Fr2RbZnF6 (space group Fm-3m) / r2SCAN meta-GGA / absorption of a small sphere in water (400 to 700 nm): 9.3 μm²/μm³ / absorption of a small sphere in water (700 to 1350 nm): 3.1 μm²/μm³
DyZn12 (space group I4/mmm) / r2SCAN meta-GGA / absorption of a small sphere in water (400 to 700 nm): 8.0 μm²/μm³ / absorption of a small sphere in water (700 to 1350 nm): 3.9 μm²/μm³
La4Ni3Sn (space group Pmm2) / r2SCAN meta-GGA / absorption of a small sphere in water (400 to 700 nm): 15 μm²/μm³ / absorption of a small sphere in water (700 to 1350 nm): 5.8 μm²/μm³
SrAgAl4 (space group Cmcm) / r2SCAN meta-GGA / absorption of a small sphere in water (400 to 700 nm): 11 μm²/μm³ / absorption of a small sphere in water (700 to 1350 nm): 3.7 μm²/μm³
GdMg (space group P4/mmm) / r2SCAN meta-GGA / absorption of a small sphere in water (400 to 700 nm): 18 μm²/μm³ / absorption of a small sphere in water (700 to 1350 nm): 7.4 μm²/μm³
Sr3Pt4Ge2 (space group C2/m) / r2SCAN meta-GGA / absorption of a small sphere in water (400 to 700 nm): 20 μm²/μm³ / absorption of a small sphere in water (700 to 1350 nm): 6.5 μm²/μm³
Hf6IrSe2 (space group P-62m) / r2SCAN meta-GGA / absorption of a small sphere in water (400 to 700 nm): 13 μm²/μm³ / absorption of a small sphere in water (700 to 1350 nm): 3.8 μm²/μm³
Pd8As2P (space group C2/m) / r2SCAN meta-GGA / absorption of a small sphere in water (400 to 700 nm): 17 μm²/μm³ / absorption of a small sphere in water (700 to 1350 nm): 5.2 μm²/μm³
V3CoRu2 (space group P4/mmm) / r2SCAN meta-GGA / absorption of a small sphere in water (400 to 700 nm): 6.5 μm²/μm³ / absorption of a small sphere in water (700 to 1350 nm): 3.1 μm²/μm³
ScNiPdZn (space group F-43m) / r2SCAN meta-GGA / absorption of a small sphere in water (400 to 700 nm): 24 μm²/μm³ / absorption of a small sphere in water (700 to 1350 nm): 6.3 μm²/μm³
YPdZnSi2 (space group I-4m2) / r2SCAN meta-GGA / absorption of a small sphere in water (400 to 700 nm): 14 μm²/μm³ / absorption of a small sphere in water (700 to 1350 nm): 5.6 μm²/μm³
MgNi5As2 (space group Immm) / r2SCAN meta-GGA / absorption of a small sphere in water (400 to 700 nm): 20 μm²/μm³ / absorption of a small sphere in water (700 to 1350 nm): 5.0 μm²/μm³
Ca2IrPt3Al4 (space group P-4m2) / r2SCAN meta-GGA / absorption of a small sphere in water (400 to 700 nm): 23 μm²/μm³ / absorption of a small sphere in water (700 to 1350 nm): 4.7 μm²/μm³
GdAuAl4Ge2 (space group R-3m) / r2SCAN meta-GGA / absorption of a small sphere in water (400 to 700 nm): 10 μm²/μm³ / absorption of a small sphere in water (700 to 1350 nm): 5.6 μm²/μm³
ErCoSi2 (space group Cmcm) / r2SCAN meta-GGA / absorption of a small sphere in water (400 to 700 nm): 17 μm²/μm³ / absorption of a small sphere in water (700 to 1350 nm): 7.8 μm²/μm³
Ca2Zn2Ga (space group Immm) / r2SCAN meta-GGA / absorption of a small sphere in water (400 to 700 nm): 20 μm²/μm³ / absorption of a small sphere in water (700 to 1350 nm): 4.9 μm²/μm³
Mg5Pd (space group Pmma) / r2SCAN meta-GGA / absorption of a small sphere in water (400 to 700 nm): 11 μm²/μm³ / absorption of a small sphere in water (700 to 1350 nm): 2.3 μm²/μm³
IrAgZn2 (space group Fm-3m) / r2SCAN meta-GGA / absorption of a small sphere in water (400 to 700 nm): 26 μm²/μm³ / absorption of a small sphere in water (700 to 1350 nm): 4.7 μm²/μm³
ErAu (space group Pm-3m) / r2SCAN meta-GGA / absorption of a small sphere in water (400 to 700 nm): 32 μm²/μm³ / absorption of a small sphere in water (700 to 1350 nm): 4.1 μm²/μm³
Mg2Al (space group Cmcm) / r2SCAN meta-GGA / absorption of a small sphere in water (400 to 700 nm): 4.9 μm²/μm³ / absorption of a small sphere in water (700 to 1350 nm): 1.3 μm²/μm³
TiH2Se2 (space group C2/m) / r2SCAN+rVV10 / absorption of a small sphere in water (400 to 700 nm): 17 μm²/μm³ / absorption of a small sphere in water (700 to 1350 nm): 3.9 μm²/μm³
LaPtSi2 (space group Cmcm) / r2SCAN meta-GGA / absorption of a small sphere in water (400 to 700 nm): 18 μm²/μm³ / absorption of a small sphere in water (700 to 1350 nm): 7.2 μm²/μm³
Ca2Zn5In (space group Cmcm) / r2SCAN meta-GGA / absorption of a small sphere in water (400 to 700 nm): 22 μm²/μm³ / absorption of a small sphere in water (700 to 1350 nm): 3.7 μm²/μm³
AgNb2S4 (space group P3m1) / r2SCAN+rVV10 / absorption of a small sphere in water (400 to 700 nm): 6.6 μm²/μm³ / absorption of a small sphere in water (700 to 1350 nm): 2.4 μm²/μm³